First-principles data

PBEsol predicts that Hf4AuZnN2 (P-6m2) has a bulk modulus B of 169 GPa. PBEsol predicts that SrCa3FePtO8 (Amm2) has a volume of 12.5 Å3/atom. PBEsol predicts that the (11-20) surface of Na6AsBi (P-6m2) (7.9 Å film) has a γ_surf of 0.41 J m⁻². r2SCAN predicts that Ge at the Al position (Ge(Al)) (7-fold site) in YPd4Al3 (R-3m) (1/12 substitution) has a substitution energy of 0.57 eV. r2SCAN+D3(BJ)-ATM gives O substituting for C in Zr3AlC2 MAX phase (P63/mmc) (6.25% O) a density of states within about 0.4 eV of the Fermi energy of 0.274 states/eV per atom. rev-vdW-DF2 gives ordered Al0.125In0.875Se (Cm) a CBM effective mass of 0.08 m0. r2SCAN gives a neutral Y-on-Li antisite in LiYF4 (I41/a) (24-atom cell, from the pure elements) a ΔEf of 3.42 eV. r2SCAN+rVV10 gives W2MnB2 (P4/mbm) (remark: not the ground state) a density of states within about 0.4 eV of the Fermi energy of 0.335 states/eV per atom, a spin polarization near EF of -7.46 % and a maximum local spin moment of 2.582 μ_B. SG4 predicts that a neutral W-on-Ti antisite defect (W(Ti)) in TiTa2W5 (I4/mmm) (32 atoms per supercell, pure elements as reference) (remark: doubtful: it includes the strain energy of another functional's geometry) has a ΔEf of -0.37 eV. LDA predicts that a (110)-oriented ScHfP2 surface (I41/amd) (9.2 Å thick film) has a density of states within about 0.2 eV of the Fermi energy of 0.360 states/eV per atom. HSE06 gives a (11-20)-oriented Sc2Zr3Zn2 surface (R3m) (11.9 Å thick film) a calculated bandgap energy of 0.00 eV. HISS predicts that the (001) surface of CrAl2 (I41/amd) (5.8 Å film) has a magnetic moment per atom of 1.32 μB/atom.